First-principles data

Task: estimate the LAK ΔSCF on r²SCAN geometries result for a Hf atom (bonded to 7 O at 2.02 to 2.55 Å and 1 Cl at 2.63 Å; bonded to the added Cl; 3.1 Å into the amorphous HfO2 from the electrode's outer plane) at Cl on O's site (1.9 Å into the amorphous HfO2 from the electrode's outer plane) in a stack of a-HfO<sub>2</sub> between two Ti<sub>3</sub>AlC(001) contacts (remark: atoms' shifts narrowly missed their lab check; one small model of the interface; the stack's own moments are left out; a final state screened by an electron from the metal, up to 1 eV under the poorly screened one; the oxide's binding energies are probably too high).
Answer: offset of the solid's Fermi-referenced Hf 4f binding energy from the vacuum-referenced Hf 4f ionization energy of gaseous HfF<sub>4</sub> -7.80 eV